Calculated properties

Crystal; Symmetry; expt.; Functional; Remark; Result
Hg2Nb2O6Se; Fd-3m; -; r2SCAN; -; "volumetric mass density 7.94 g/cm³; formation energy with respect to competing phases 89 meV/atom; atomisation energy per atom 4.94 eV atom⁻¹"
cinnabar HgTe; P3121; HgTe (F-43m): density = 8.17 g/cm³, cohesive energy = 1.6 eV per atom (298 K); r2SCAN+rVV10; -; "volumetric mass density 8.84 g/cm³; formation energy with respect to competing phases 9 meV/atom; atomisation energy per atom 1.78 eV atom⁻¹"
BaNbTe3; P63/mmc; -; vdW-DF3-opt2; -; volume 31.6 Å³/atom
CsIr2As2; I4/mmm; -; phonons alone in r2SCAN, at 300 K; -; electronic mean free path ℓ at T = 300 K calculated with r²SCAN 10.7 nm
Cu9P; Cmmm; -; r2SCAN; -; magnetic moment per atom 0.00 μ_B/atom
Ti4NiH5; Imm2; -; PBEsol; -; magnetic moment per atom 0.00 μ_B/atom
Li5S2Cl; P3m1; -; LDA; -; "inverse absorption coefficient α⁻¹ at 30.4 nm from time-dependent density functional theory 658.2 nm; inverse absorption coefficient α⁻¹ at 58.4 nm from time-dependent density functional theory 23.6 nm; R(30.4 nm) from TDDFT 0.10 %; R(58.4 nm) from TDDFT 4.2 %; optical penetration depth at 30.4 nm divided by that at 58.4 nm 27.8"
L12 ThIn3; -; -; r2SCAN; -; "Drude plasma frequency calculated with r2SCAN 6.50 eV; r2SCAN resistivity of a square wire of width 8 nm at 300 K 22.9 uOhm cm; ρ_ph(77 K) from Ziman's formula with r2SCAN 1.98 uOhm cm; phonon-limited (1/ρ)(dρ/dT) at T = 300 K from r2SCAN 0.34 % per K; r2SCAN Drude scattering time τ at 300 K 12.3 fs; resistivity anisotropy ρ_max/ρ_min (r2SCAN) 1"
LuNiGe3; Cmmm; -; r2SCAN; -; volume 17.3 Å³/atom
In2N; P3m1; -; a learned potential, which relaxed it where DFT didn't; -; "volume after relaxation with a machine-learning potential only 19.29 Å³/atom; formation energy from geometry optimization with a machine learning interatomic potential alone 0.047 eV atom⁻¹; MLIP hull distance at the MLIP-optimized geometry 71 meV/atom"
Na2MgSi; P63/mmc; -; r2SCAN with independent particles and r2SCAN's gap, where absorption reaches 1 per μm; by direct transitions alone, 0.51 eV above the indirect gap; E(α = 1 μm⁻¹) 0.73 eV
Ca3MgTiN4; Pnna; -; r2SCAN with independent particles and HSE06's gap, at long wavelengths; -; "long-wavelength birefringence in the independent-particle approximation 0.074; long-wavelength refractive index (IPA) 2.29"